transition-state theory on optB88-vdW//r2SCAN+rVV10 gives the reaction O-H* + AlMe3 → O-AlMe2* + CH4 (AlMe3 = trimethylaluminium) on a-Al₂O₃ slab with 7.2 surface OH per nm² (1.11 nm² surface unit cell, gas-phase pressure of 10 Pa) (remark: r2SCAN+rVV10 missed its lab check on sticking probabilities; a lower path may exist; includes a surface proton's move; one patch of a glass that a learned potential made; the slab has a lower form) a Arrhenius activation energy of the reaction from the adsorbed state (250 °C) of 0.19 eV and a log10 of the rate constant of the reaction from the adsorbed state in s⁻¹ (250 °C) of 11.0. transition-state theory on optB88-vdW//r2SCAN+rVV10 gives the reaction HfCl4 → HfCl3* + Cl* at a full inhibitor layer of pyridine (bound by pyridine → pyridine*; 2.5 per nm²), less one molecule per cell, on bare Ru(0001) slab (1.57 nm² surface unit cell, gas-phase pressure of 10 Pa) (remark: not checked against measurements; an unconfirmed saddle; the inhibitors move aside, over an unknown barrier; with estimated vibrations) a Arrhenius activation energy of the reaction from the adsorbed state (250 °C) of 0.85 eV, a log10 of the rate constant of the reaction from the adsorbed state in s⁻¹ (250 °C) of 4.9, a log10 of the reverse rate constant in s⁻¹ (250 °C) of 4.6 and a log10 of the forward rate per site in s⁻¹, ignoring the reverse reaction (250 °C) of 4.0. transition-state theory on optB88-vdW//r2SCAN+rVV10 predicts that the reaction Ru(tmm)(CO)3 → Ru(tmm)(CO)2* + CO* (Ru(tmm)(CO)3 = tricarbonyl(trimethylenemethane)ruthenium) at a full inhibitor layer of trimethoxy(propyl)silane (bound by Si(nPr)(OMe)3 → SiC5H13O2* + CH3O*; 1.7 per nm²), less one molecule per cell, on bare TiN(100) (1.78 nm² cell, gas at 10 Pa) (remark: not checked against measurements; with estimated vibrations) has a Arrhenius activation energy of the reaction from the adsorbed state (250 °C) of 0.92 eV, a log10 of the rate constant of the reaction from the adsorbed state in s⁻¹ (250 °C) of 4.2, a log10 of the reverse rate constant in s⁻¹ (250 °C) of 9.1 and a log10 of the forward rate per site in s⁻¹, ignoring the reverse reaction (250 °C) of 3.6. transition-state theory on rev-vdW-DF2//r2SCAN+rVV10 gives the reaction O-H* + Ru(acac)3 → O-Ru(acac)2* + Hacac (Ru(acac)3 = tris(acetylacetonato)ruthenium) on a-TiO₂ slab with 4.1 surface OH per nm² (1.46 nm² surface unit cell, gas-phase pressure of 10 Pa) (remark: this method missed its lab check on sticking probabilities; a lower, reacted state exists; one patch of a glass that a learned potential made; the saddle covers only part of the step) a Arrhenius activation energy of the reaction from the adsorbed state (250 °C) of 1.24 eV, a log10 of the rate constant of the reaction from the adsorbed state in s⁻¹ (250 °C) of 0.4, a log10 of the reverse rate constant in s⁻¹ (250 °C) of 3.0 and a log10 of the reaction probability per collision (250 °C) of -9.2. transition-state theory on HSE06-D3(BJ)//r2SCAN+rVV10 predicts that the reaction O-H* + Hf(NMe2)4 → O-Hf(NMe2)3* + HNMe2 (Hf(NMe2)4 = tetrakis(dimethylamido)hafnium) on a-InGaZnO₄ slab with 6.9 surface OH per nm² (1.16 nm² surface unit cell, gas-phase pressure of 10 Pa) (remark: r2SCAN+rVV10 missed its lab check on sticking probabilities; a lower path may exist; a lower, reacted state exists; one patch of a glass that a learned potential made; the slab has a lower form) has a Arrhenius activation energy of the reaction from the adsorbed state (250 °C) of 0.72 eV, a log10 of the rate constant of the reaction from the adsorbed state in s⁻¹ (250 °C) of 6.5, a log10 of the reverse rate constant in s⁻¹ (250 °C) of 5.8 and a log10 of the reaction probability per collision (250 °C) of 0.0. transition-state theory on rev-vdW-DF2//r2SCAN+rVV10 predicts that the reaction Ru(tmm)(CO)3 → Ru(tmm)(CO)2* + CO* (Ru(tmm)(CO)3 = tricarbonyl(trimethylenemethane)ruthenium) at a full inhibitor layer of aniline (bound by aniline → aniline*; 1.8 per nm²), less one molecule per cell, on bare Pt(111) slab (1.67 nm² surface unit cell, gas-phase pressure of 10 Pa) (remark: not checked against measurements; with estimated vibrations) has a Arrhenius activation energy of the reaction from the adsorbed state (250 °C) of 0.32 eV, a log10 of the rate constant of the reaction from the adsorbed state in s⁻¹ (250 °C) of 10.0, a log10 of the reverse rate constant in s⁻¹ (250 °C) of 7.8 and a log10 of the forward rate per site in s⁻¹, ignoring the reverse reaction (250 °C) of 4.2. transition-state theory on rev-vdW-DF2//r2SCAN+rVV10 predicts that the reaction OH* + MeSH → SMe* + H2O (MeSH = methanethiol) on methylated amorphous SiO2 (a model of SiOCH), with 2.8 Si-CH3 and 1.4 OH per nm² (1.45 nm² cell, gas at 10 Pa) (remark: this method missed its lab check on sticking probabilities; one patch of a glass that a learned potential made; the slab may have a lower form; with estimated vibrations) has a Arrhenius activation energy of the reaction from the adsorbed state (250 °C) of 1.51 eV, a log10 of the rate constant of the reaction from the adsorbed state in s⁻¹ (250 °C) of -3.4, a log10 of the reverse rate constant in s⁻¹ (250 °C) of 4.9 and a log10 of the reaction probability per collision (250 °C) of -14.8. transition-state theory on optB88-vdW//r2SCAN+rVV10 gives the reaction Si-H* + Hf(MeCp)2Me2 → Si-Hf(MeCp)2Me* + CH4 (Hf(MeCp)2Me2 = dimethylbis(methylcyclopentadienyl)hafnium) on 2×1-reconstructed Si(100) with both atoms of each dimer terminated by one H apiece (1.18 nm² surface unit cell, gas-phase pressure of 10 Pa) (remark: r2SCAN+rVV10 missed its lab check on sticking probabilities; crowded by its periodic images) a Arrhenius activation energy of the reaction from the adsorbed state (250 °C) of 1.08 eV and a log10 of the rate constant of the reaction from the adsorbed state in s⁻¹ (250 °C) of 1.4.